Simulation summary

DFT (PBE) run on Cs4RbF5 (010) surface (C2/m, #12), film 8.5 angstroms in thickness finished: theoretical minimum direct band gap = 4.295 eV
GLLB-SC run on MgZnF4 (P-421m), (100) surface, 9.5 Å film finished: theoretical minimum direct band gap = 8.391 eV
HSE06@PBE run on CdZnSeTe (11-20) surface (R3m, #160), film 4.4 angstroms in thickness finished: theoretical minimum direct band gap = 2.838 eV
WC run on hexagonal diamond Si (10-11) surface (P63/mmc, #194), H-terminated 10.3 Å slab finished: theoretical minimum direct band gap = 1.090 eV [measured: bulk Si (Fd-3m): smallest direct gap 3.3 eV (298 K)]
DFT (PBEsol) run on zinc blende SiGe (110) surface (F-43m, #216), H-terminated 9.9 Å slab finished: theoretical minimum direct band gap = 0.968 eV
PBE+D3(BJ) run on AuAlSe2 (Pmn21), sheet, 3 layers finished: theoretical minimum direct band gap = 0.477 eV
RPBE run on ZrO2 (P42/nmc), (100) surface, 5.4 Å film finished: theoretical minimum direct band gap = 2.571 eV [measured: ZrO2 (tetragonal, P42/nmc): smallest direct gap 5.87 eV (film, nanostructure, 5 nm layers in Al2O3 nanolaminate, Al2O3 absorption subtracted, optical transmission and reflection)]
DFT-LDA run on MgZn2Se3 (P3m1, #156) finished: theoretical minimum direct band gap = 1.259 eV